Simulation summary

formula	space group	functional	result	expt.
orthorhombic YAu	Cmcm	DFT (r2SCAN)	optical dielectric constant (real part, 633 nm) -9.2; absorptive part ε2 of the complex permittivity for 633 nm light 13	-
tetragonal Pt7SnGe2	I4/mmm	DFT (r2SCAN)	average QTAIM charge of Pt -0.42 e; average QTAIM charge of Sn 1.25 e; average QTAIM charge of Ge 0.86 e	-
RhPd2Cu9	P4/mmm	DFT (r2SCAN)	modulus of rigidity (G) 50.4 GPa; Young's modulus E 138 GPa; Poisson ratio 0.37; crystal density 9.98 g/cm3; bulk modulus under hydrostatic loading 175 GPa; universal anisotropic index 1.9	-
Co3Pt	I4/mmm	DFT (r2SCAN)	magnetization 1.50 T; spin polarization at the Fermi level -70 %	Co3Pt (hexagonal, P63/mmc): saturation magnetisation 1.382 T
rhombohedral KNbO3	R3m	DFT (r2SCAN)	hole eff. mass (ab plane) 2.0 m0; hole eff. mass (c direction) 2.0 m0	-
Ca2ScZrSb4	P2/m	r2SCAN+rVV10	imaginary part of the interband dielectric function at 3 eV 8.5; imaginary part of the interband dielectric function at 5 eV 7.7	-
cubic Ra2SrRhO6	Fm-3m	DFT (r2SCAN)	E above hull 0.0 meV atom⁻¹; cohesive energy of the solid 4.86 eV atom⁻¹; crystal density 7.65 g/cm3; energy of formation including the spin-orbit interaction -2.137 eV atom⁻¹	-
rhombohedral Sc3Zn7Al2	R-3m	DFT (r2SCAN)	V/N 16.4 Å3/atom	-
hexagonal ZrSe2	P63/mmc	hybrid DFT (HSE06)	calculated electronic band gap 0.53 eV	ZrSe2 (P-3m1): optical gap 1.2 eV (nominal composition, actually Se-deficient, optical measurements)
YI2Cl	C2/m	r2SCAN+rVV10 shifted to the HSE06 gap	index of refraction at 589 nm for light polarized 46° from the c-axis 1.97; refractive index nb at 589 nm 1.99; refractive index for 589 nm light polarised at an angle of 28° to the a-axis 2.08	-
Ce2PuO6	P-3m1	hybrid DFT (HSE06)	calculated smallest valence-to-conduction band separation at the same k-point 2.68 eV	-
La3Ir4Sn4	I-43m	DFT (r2SCAN)	imaginary part of the interband dielectric function at 0.5 eV 22; imaginary part of the interband dielectric function at 0.75 eV 15; imaginary part of the interband dielectric function at 1 eV 18; imaginary part of the interband dielectric function at 1.25 eV 26; imaginary part of the interband dielectric function at 1.5 eV 27; imaginary part of the interband dielectric function at 2 eV 25	-